Calculated properties

Crystal  Space group  System  Method  Remark  Highest zone-center phonon [cm-1]
ScMnCo4  F-43m  -  r²SCAN  without LO-TO splitting  362
tetragonal Hf2NiRh  P4/mmm  -  HSE  without LO-TO splitting  163
YCuSe2  R-3m  -  DFT-LDA  without LO-TO splitting  338
hcp Co  P63/mmc  +4.5% shear strain between [1-100] and [0001]  EAM (force field)  without LO-TO splitting  324